{"compound": "rock-salt BaO", "space_group": "Fm-3m", "system": "-1% biaxial strain in the (001) plane", "observed": "unstrained BaO (Fm-3m): band gap = 4.2 eV (single crystal)", "method": "DD-r²SCANH", "calculated bandgap [eV]": 4.08}
{"compound": "O8 P2 Sr1 Zr1", "space_group": "No. 147", "method": "HISS+SOC", "Debye temperature from elastic constants [K]": 476.0}
{"compound": "VPdSi", "space_group": "P63/mmc", "method": "PBEsol", "E_form [eV atom⁻¹]": -0.46}
{"compound": "spinel MgTi2O4", "system": "ε_[001] = -1%, uniaxial", "method": "PET-MAD-S 1.6 (machine-learned potential)", "strain-induced change in total energy [meV per atom]": 0.381, "longitudinal stress in uniaxial tension (+) or compression (−) [GPa]": -1.138}
{"compound": "IrGe2", "space_group": "Pnnm", "method": "PBEsol", "remark": "without LO-TO splitting", "highest-frequency Γ mode without LO–TO splitting [cm-1]": 269}
{"compound": "HfTiVSi6", "space_group": "Cm", "method": "vdW-DF", "E_form [eV atom⁻¹]": -0.12}
{"compound": "Al1 As1 C2 Nb4", "space_group": "No. 187", "method": "r2SCAN", "volume per atom [A^3/atom]": 14.5}
{"compound": "Nb7 Ti1", "space_group": "No. 123", "method": "HSE06", "lowest zone-centre optic mode frequency (negative when imaginary) [cm-1]": 101.7}
{"compound": "Br1 La3 O4", "space_group": "No. 123", "method": "PBEsol", "volume per atom [A^3/atom]": 19.4}
{"compound": "Co4N", "space_group": "Pm-3m", "method": "r2SCAN", "lowest zone-centre optic mode frequency (negative when imaginary) [cm-1]": 139.4}
{"compound": "As2 Ga5 P3", "space_group": "No. 119", "method": "PBEsol", "lowest zone-centre optic mode frequency (negative when imaginary) [cm-1]": 63.72, "Tr(κ_L)/3 at 300 K [W/m·K]": 33.09, "lattice contribution to the thermal conductivity normal to the c axis at 300 K [W/m·K]": 37.50, "lattice thermal conductivity (κ_xx + κ_yy + κ_zz)/3 at 300 K with one isotope per element [W/m·K]": 33.91}
{"compound": "ScY2N3", "space_group": "Immm", "method": "PBEsol", "volume per atom [A^3/atom]": 13.3}